Simulation summary

compound; symmetry; system; theory; DD-RSH-CAM formation energy of H_i⁺ at the VBM referenced to H2 gas [eV]
monoclinic Li5Cd2GaGe2O10; P21, #4; point defect H_i; the study of a defect in DD-RSH-CAM (with r2SCAN's lattice and size correction); -3.43
rhombohedral Mg2GaSbO6; R3, #146; point defect H_i; the study of a defect in DD-RSH-CAM (with r2SCAN+rVV10's lattice and size correction); -3.37
triclinic Al4Ge9SiO26; P1, #1; point defect H_i; the study of a defect in DD-RSH-CAM (with r2SCAN+rVV10's lattice and size correction); -3.50